Simulation summary

| Compound | System | Theory | Remark | Result |
|---|---|---|---|---|
| In-Ga-O in the amorphous phase (In:Ga at. ratio 1:1) | In atom (neighbours O at 2.05, 2.06, 2.10, 2.27 and 2.30 Å; nearest metal Ga at 2.90 Å; 3.81 Å from the defect) at an O vacancy (charge +1; the missing O was bonded to 1 In and 2 Ga; nearest metals Ga at 1.6 Å, In at 2.1 Å, Ga at 2.8 Å, In at 3.4 Å and Ga at 3.5 Å) | HSE06 on r2SCAN geometries | not checked against measurements; a learned potential made the glass; this method's Ga and In couplings were 30 to 70% too small in two measured radicals; the isotropic part lacks core polarization | isotropic hyperfine constant A_iso of ¹¹⁵In 96.0 MHz; ¹¹⁵In hyperfine interaction along the principal axis of weakest coupling 94.0 MHz; A_mid(¹¹⁵In) (hyperfine principal value of intermediate magnitude) 94.0 MHz; A_max(¹¹⁵In) (hyperfine principal value of largest magnitude) 100 MHz |
| amorphous InGaZnO4 with a low mass density of 5.53 g cm⁻³ | metal with the most spin at an O vacancy holding one H (charge 0; with one electron trapped on metals) | HSE06 on r2SCAN geometries | not checked against measurements; a learned potential made the glass; this method's Ga and In couplings were 30 to 70% too small in two measured radicals; the isotropic part lacks core polarization; such forms are almost never the stable ones; most sites may ionize in a larger cell; some sites aren't minima in HSE06 | isotropic ¹¹⁵In hyperfine coupling (mean over the 3 sites where it's bonded to 4 O and 1 H) 4663 MHz; isotropic part of the ¹¹⁵In hyperfine tensor, mean for the 3 sites bonded to 5 O 4058 MHz |
| amorphous In-Zn oxide (In:Zn = 1:2) | In atom (neighbours O at 2.16, 2.18, 2.26, 2.29 and 2.59 Å; nearest metal Zn at 2.86 Å; 1.78 Å from the defect) with the most spin in its sphere at an O vacancy with one H 2.4 Å away (charge 0; as H on metal; the missing O was bonded to 2 In and 1 Zn; the metals nearest to the vacant site are In at 1.8 Å, Zn at 1.8 Å, In at 2.4 Å, In at 3.1 Å and Zn at 3.7 Å) | HSE06 on r2SCAN geometries | not checked against measurements; a learned potential made the glass; this method's Ga and In couplings were 30 to 70% too small in two measured radicals; the isotropic part lacks core polarization; this form is never the stable one in HSE06 | isotropic hyperfine constant A_iso of ¹¹⁵In 3049 MHz; ¹¹⁵In hyperfine interaction along the principal axis of weakest coupling 2963 MHz; A_mid(¹¹⁵In) (hyperfine principal value of intermediate magnitude) 2968 MHz; A_max(¹¹⁵In) (hyperfine principal value of largest magnitude) 3216 MHz |
| a-In–Ga–Zn–O with cation ratio In:Ga:Zn = 1:1:4 | In atom (neighbours O at 2.06, 2.08 and 2.08 Å; nearest metal Zn at 3.07 Å; 1.89 Å from the defect) with the most spin in its sphere at an O vacancy with one H 3.6 Å away (charge 0; as H on metal; the missing O was bonded to 2 In and 2 Zn; the metals nearest to the vacant site are In at 1.9 Å, In at 2.2 Å, Zn at 2.3 Å, Zn at 2.5 Å and In at 3.5 Å) | DFT-r2SCAN | not checked against measurements; a learned potential made the glass; it may ionize in a larger cell; this method's Ga and In couplings were 30 to 70% too small in two measured radicals; the isotropic part lacks core polarization; this form is never the stable one in HSE06 | isotropic hyperfine constant A_iso of ¹¹⁵In 2350 MHz; ¹¹⁵In hyperfine interaction along the principal axis of weakest coupling 2270 MHz; A_mid(¹¹⁵In) (hyperfine principal value of intermediate magnitude) 2277 MHz; A_max(¹¹⁵In) (hyperfine principal value of largest magnitude) 2504 MHz |